Task: estimate the rev-vdW-DF2//r2SCAN+rVV10 result for the etch step (*O)SiF3 + CH3F(g) → *OCH3 + SiF4(g) (CH3F breaking the last Si-O back bond; once the site has reacted with 2 HF) on OH-terminated SiO2(101) (α-cristobalite, single silanols, 4.9 OH nm⁻²) (in-plane cell area of 1.63 nm²) (remark: not checked against measurements).
Answer: adsorption energy ΔE_ads of the unreacted species (more negative = more strongly bound) -0.34 eV, E_rxn (non-interacting products minus non-interacting reactants) -0.25 eV, reaction energy from separated reactants to adsorbed products -0.26 eV and desorption energy of the gas-phase product 0.01 eV

Task: estimate the r2SCAN+rVV10 result for the reaction SiH3CH3(g) → SiH3* + CH3* (dissociative adsorption) at two top atoms that surface each other across a trough (bare Si and bare Si) on H/Si(110) surface, H-covered everywhere but the reaction site (surface supercell of 1.25 nm²) (remark: not checked against measurements).
Answer: E_ads of the unreacted molecule (negative = bound) -0.23 eV and energy change on going from the separated reactants to the product -2.21 eV

Task: estimate the r2SCAN+rVV10 result for the reaction NH3(g) + CH3* → NH2* + CH4(g) (exchange with a surface group; the molecule's H atom bonds to the surface group's C atom, and the rest of the molecule stays on the surface) at a surface In atom next to Ga on GaN(0001) with H background coverage around the reaction site (fractional H surface coverage 0.75, Ga-H at a neighbouring site, slab supercell with 1.05 nm² surface area per side) (remark: not checked against measurements).
Answer: E_ads of the unreacted molecule (negative = bound) -1.92 eV, reaction energy with both reactants and products at infinite separation -0.93 eV, reaction energy from separated reactants to adsorbed products, before desorption -1.26 eV and desorption energy of the gaseous product 0.34 eV

Task: estimate the r2SCAN+rVV10 result for the reaction Si-H* + ZrCl4 → Si-ZrCl3* + HCl (ligand exchange on a hydrogen-ended surface) on Si0.5Ge0.5(100)-(2×1), with one H on each dimer atom (1.22 nm² cell) (remark: not checked against measurements; one random arrangement of the alloy).
Answer: E_ads of the unreacted molecule (negative = bound) -0.51 eV, reaction energy with both reactants and products at infinite separation 1.35 eV, reaction energy from separated reactants to adsorbed products, before desorption 0.93 eV and desorption energy of the gaseous product 0.43 eV

Task: estimate the r2SCAN+rVV10 result for the etch step (*N)2(*NH)SiF + CHF3(g) → (*N)2SiF2···*NH(CHF2) (CHF3 adding across the Si-N back bond (to *NH)) on β-Si3N4(0001) with 6.0 × 10¹⁴ F/cm² and 6.0 × 10¹⁴ NH/cm² (in-plane cell area of 1.50 nm²) (remark: not checked against measurements).
Answer: adsorption energy ΔE_ads of the unreacted species (more negative = more strongly bound) -0.35 eV, E_rxn (product minus isolated reactants) 2.80 eV and reaction energy E_rxn of product formation at the best site located, referenced to infinitely separated reactants 1.68 eV

Task: estimate the HSE06-D3(BJ)//r2SCAN+rVV10 result for the reaction CH4(g) + H* → CH3* + H2(g) (exchange with a surface group; the two bonds swap partners) at a surface C atom at a step's edge on H-saturated 4H-SiC(0001) with single-bilayer steps (surface supercell of 2.62 nm²) (remark: not checked against measurements).
Answer: E_ads of the unreacted molecule (negative = bound) -0.17 eV and reaction energy with both reactants and products at infinite separation 1.18 eV